a single Ru adatom on Mo(110) under 3% of biaxial compression / r²SCAN+rVV10 (remark: not checked against measurements) / hopping barrier along the easiest diffusion direction 0.759 eV
cubic Sc2O3 [Ia-3], interstitial Mg (Mg_i) / DD-RSH-CAM (remark: a lower state may be missing; the carriers may be the host's own; this method missed its lab check on levels) / no-phonon line energy for hole trapping by the defect in charge state +1 5.80 eV / E_rel (h⁺ capture at q = +1) 1.14 eV / mean phonon energy ħω for hole capture at q = +1 65 meV / lower bound on the Huang–Rhys factor S for hole capture in charge state +1 17.6 / classical barrier for nonradiative hole capture in charge state +1 4.77 eV / vertical emission energy for radiative hole capture by the +1 state 4.66 eV
vacuum-separated HfO2 (111) slab containing 5 cation planes and constructed from the non-centrosymmetric orthorhombic structure (space group Pca2_1), polar along c, added F⁻/H⁺ ion pairs at 1 per 45 Å² cell, anion on the positive face and cation on the negative / one-shot HSE06 on r²SCAN+rVV10 orbitals and geometries (remark: this method missed its lab check; sensitive to the arrangement of H; the k-mesh can miss a band edge) / IE from the bulk valence band edge (P⁺ face) 8.70 eV / ionization energy from the bulk VBM at the negative polar surface 7.27 eV
reaction CH3C(CH3)O* + O* → CH3C(CH2)O* + OH* on the Cu(111) surface / optB88-vdW//rev-vdW-DF2 (remark: not checked against measurements) / reaction energy for separately adsorbed reactants and products -0.22 eV
GaMe3 adsorbed on 4H-SiC(0001), with one OH on each top Si atom, undissociated, 1.02 molecules/nm² / rev-vdW-DF2//r²SCAN+rVV10 (remark: not checked against measurements; an idealized termination) / electronic adsorption energy ΔE_ads, exothermic negative -0.45 eV
initially clean wurtzite-structure ZnO(10-10) after S-for-O substitution at 0.7 nm⁻², simulation cell with a 1.34 nm² cross-section parallel to the surface / r²SCAN+rVV10 / vacuum-level shift ΔE_vac from the unmodified surface, with the slab-interior potential as reference 0.12 eV
wurtzite AlN, N-site Br (BrN), charge state +2, free-carrier scattering neglected, defect concentration 1 × 10²⁰ cm⁻³, directionally averaged / PBEsol (partly with r²SCAN force constants) + T-matrix and Boltzmann transport (remark: the same calculation in r2SCAN missed its lab check on dopants that give free carriers; the defect's scattering is probably a little low) / phonon thermal conductivity at 300 K with defect-induced force-constant changes but no mass difference 170 W/(m·K)
process Si(SiH3)F2(g) + e⁻ → Si(SiH3)F(g) + F⁺(g) + 2e⁻ / ωB97M-V//ωB97X-D3(BJ) (remark: not checked against measurements) / thermochemical threshold E_th(0 K) 22.70 eV
Ru [P6_3/mmc], atomic O_ads on the (0001) face, O at a mid-terrace fcc site, coordinated to 3 terrace Ru atoms, one O every 8.1 Å along the step direction, B-type step (close-packed, triangular microfacet), unreconstructed stepped (01-19) surface with alternating A/B steps and terraces averaging 10.5 Å wide / PBEsol (remark: not checked against measurements; on a coarse k-mesh; may be a saddle) / energy relative to the most stable mid-terrace site 0.45 eV
amorphous InGaZnO4 of low density (5.24 g/cm³), O atom (bonded to 1 In and 2 Ga; 2.86 Å from the defect) at interstitial H (charge -1; as H on metal; nearest metals Zn at 1.6 Å, Zn at 1.7 Å, Ga at 3.0 Å, In at 3.1 Å and Zn at 3.1 Å) / r2SCAN (remark: not checked against measurements; a learned potential made the glass; usually not the lowest form at this charge; includes a lasting rearrangement of the glass; without the cell's charged background, about 0.2 eV higher per unit of positive charge; with the core hole its sign may differ) / O 1s BE shift (initial state only) vs. mean O BE of the defect-free film -0.47 eV / defect-induced initial-state shift in the O 1s binding energy of the same atom 0.11 eV
amorphous MoO3 (a proxy for native Mo oxide) versus amorphous SiO2 at OH coverages of 4.1 and 4.1 nm⁻² respectively, initial uptake of tricarbonyl(trimethylenemethane)ruthenium with no inhibitor, precursor pressure of 10 Pa / transition-state theory on r²SCAN+rVV10 (no better than guessing on published processes) (remark: this method missed its lab check on sticking probabilities; first steps on ideal surfaces, not a film's selectivity; one patch of a glass that a learned potential made; the reference surface relaxed to a lower form; the slab has a lower form; this approach missed its lab check on selectivity; uptake on oxidised Mo may be too low) / log₁₀ of the uptake-rate ratio of oxidized Mo to SiO2 at 150 °C 2.5
bare CoO(100) surface, ligand transfer O* + SF4 → O-SF3* + F*, which hands F to a top Co atom (originally bonded to 5 O), simulation cell with a 1.42 nm² cross-section parallel to the surface / transition-state theory on rev-vdW-DF2//r²SCAN+rVV10 (remark: not checked against measurements; a higher saddle may lie on the way; a surface atom is also pulled from its site) / log10 of the first-order rate constant in s⁻¹ for reaction of the adsorbed reactant at 150 °C -0.8 / log10 of the first-order rate constant in s⁻¹ for reaction of the adsorbed reactant at 250 °C 1.8 / log10 of the first-order rate constant in s⁻¹ for reaction of the adsorbed reactant at 350 °C 3.6
P42/nmc-phase HfO2 whose cation sites are 6.25% Y and whose O sites are 1.56% vacant, the vacancies compensating the dopant, +1% biaxial strain relative to the polar phase's (001) plane, lowest-energy orientation for this phase, one Hf30Y2O63 SQS cell / r2SCAN (remark: the same calculation in r2SCAN+rVV10 missed its lab check; the tetragonal cell is distorted, and is tetragonal only on average) / average clamped static dielectric constant 28.0 / out-of-plane static permittivity at fixed strain, fourfold axis in plane 28.2 / smallest eigenvalue of the static ε_r tensor at zero strain change 17.1 / middle principal static relative permittivity at fixed strain 27.5 / maximum principal value of the clamped static dielectric tensor (constant strain) 39.5
ZrNiGa [P-62m], r2SCAN lattice parameters and atomic positions / HSE06 / ballistic-limit conductance per cross-sectional area, current crossing the (0001) plane 0.573 ×10¹⁵ S/m² / ballistic-limit conductance per cross-sectional area, current crossing the (10-10) plane 0.0787 ×10¹⁵ S/m² / ballistic-limit conductance per cross-sectional area, current crossing the (11-20) plane 0.0789 ×10¹⁵ S/m² / ballistic-limit conductance per cross-sectional area, current crossing the (10-11) plane 0.495 ×10¹⁵ S/m²
the aqueous cleavage of the Si-O bond of Si(CH3)(OH)2-OSiH3 (a cluster model of a low-k organosilicate) by two HF, 3 further explicit waters, etchant at 1 mol/L, its parts already together, associative path / LC-ωPBE-D3(BJ)/SMD//B3LYP-D4 (remark: this method missed its lab check; the change with temperature is unreliable) / log10(k_Eyring/s⁻¹) per bond at 80 °C with 1 mol/L pre-associated etchant 0.9
*CH3CH(CH3)OH → *CH3CH(CH2)OH + *H over W(110) / RPBE//rev-vdW-DF2 / intrinsic activation energy of the surface step, from the adsorbed reactant 0.90 eV / transition-state level on the energy profile, with the gas-phase reactant as zero 0.65 eV